Task: estimate the HISS result for a Be dopant on an Al site (Be_{Al}) in alpha-aluminum oxide [R3̄c] (total spin moment of 3 μB in the +2 charge state and 2 μB in the +1 charge state) (remark: the spin is unsure; such values missed their lab check).
Answer: Franck–Condon shift dFC in charge state +2, from the geometry of charge state +1 1.51 eV, SHR in charge state +2, from the geometry of charge state +1 22, effective phonon energy at charge +2, +2/+1 configuration coordinate 60 meV, Franck–Condon shift dFC in charge state +1, from the geometry of charge state +2 1.53 eV, SHR in charge state +1, from the geometry of charge state +2 21 and effective phonon energy at charge +1, +2/+1 configuration coordinate 64 meV

Q: What does DFT-r2SCAN give for the vacancy–F complex (V_{Ga}–F_{O}) in monoclinic gallium(III) oxide (with the Ga site 4-coordinated by O (⟨d⟩ = 1.84 Å) and the O site 3-coordinated by Ga (⟨d⟩ = 1.91 Å), net spin moment 3 μ_B at q = +1, 2 μ_B at q = 0, q = 0 metastable) (remark: the spin is unsure; from an extrapolated curve; such values missed their lab check)?
A: The Franck–Condon shift dFC in charge state +1, from the geometry of charge state 0 is 0.88 eV and the SHR in charge state +1, from the geometry of charge state 0 is 21.

Q: What does DFT-r2SCAN give for In on Hf's site in HfO2 [Pca21] (net spin 0 μB at charge -1 and 1 μB at charge -2) (remark: one charge is never the lowest (negative U); one charge would lose its carrier to a band; from an extrapolated curve; such values missed their lab check)?
A: The Franck–Condon shift dFC in charge state -2, from the geometry of charge state -1 is 0.57 eV and the SHR in charge state -2, from the geometry of charge state -1 is 17.

Task: estimate the HISS result for a Ni dopant on a La site (Ni_{La}) in hexagonal lanthana [P3̄m1] (total spin moment of 5 μB in the +2 charge state and 4 μB in the +1 charge state) (remark: the same atoms are lower as another defect; the spin is unsure; such values missed their lab check).
Answer: Franck–Condon shift dFC in charge state +2, from the geometry of charge state +1 1.13 eV, SHR in charge state +2, from the geometry of charge state +1 42, effective phonon energy at charge +2, +2/+1 configuration coordinate 22 meV, Franck–Condon shift dFC in charge state +1, from the geometry of charge state +2 1.25 eV, SHR in charge state +1, from the geometry of charge state +2 43 and effective phonon energy at charge +1, +2/+1 configuration coordinate 25 meV

Q: What does HISS give for a F dopant on an O site (F_{O}) in cubic yttria (total magnetic moment 1 μB for q = 0 and 0 μB for q = -1, metastable configuration at q = -1) (remark: a lower electronic state was found; such values missed their lab check)?
A: The Franck–Condon shift dFC in charge state 0, from the geometry of charge state -1 is 0.97 eV, the SHR in charge state 0, from the geometry of charge state -1 is 23, the effective phonon energy at charge 0, 0/-1 configuration coordinate is 35 meV, the Franck–Condon shift dFC in charge state -1, from the geometry of charge state 0 is 0.79 eV, the SHR in charge state -1, from the geometry of charge state 0 is 19 and the effective phonon energy at charge -1, 0/-1 configuration coordinate is 33 meV.

Q: What does DFT-r2SCAN give for the vacancy–Ga complex (V_{Al}–Ga_{Al}) in aluminum nitride (AlN) (total spin moment of 2 μB in the +1 charge state and 3 μB in the 0 charge state) (remark: may be a broken-symmetry spin state; such values missed their lab check)?
A: The Franck–Condon shift dFC in charge state +1, from the geometry of charge state 0 is 0.39 eV, the SHR in charge state +1, from the geometry of charge state 0 is 5.7, the effective phonon energy at charge +1, +1/0 configuration coordinate is 49 meV, the Franck–Condon shift dFC in charge state 0, from the geometry of charge state +1 is 0.40 eV, the SHR in charge state 0, from the geometry of charge state +1 is 5.8 and the effective phonon energy at charge 0, +1/0 configuration coordinate is 50 meV.

Task: estimate the DD-RSH-CAM result for Pt in an interstitial position (Ptᵢ) in gallium(III) arsenide (GaAs) (remark: a lower state may be missing; unreliable, as a larger cell changes the relaxation energy greatly; this method missed its lab check on levels).
Answer: relaxation energy for electron capture in charge state +1 0.17 eV

Q: What does DFT-r2SCAN give for Ta on Ga's site in CuAu-I ordered InGaAs2 [P-4m2] (net spin 0 μB at charge +2 and 1 μB at charge +1) (remark: such values missed their lab check)?
A: The Franck–Condon shift dFC in charge state +2, from the geometry of charge state +1 is 0.11 eV, the SHR in charge state +2, from the geometry of charge state +1 is 5.2, the effective phonon energy at charge +2, +2/+1 configuration coordinate is 19 meV, the Franck–Condon shift dFC in charge state +1, from the geometry of charge state +2 is 0.11 eV, the SHR in charge state +1, from the geometry of charge state +2 is 5.2 and the effective phonon energy at charge +1, +2/+1 configuration coordinate is 20 meV.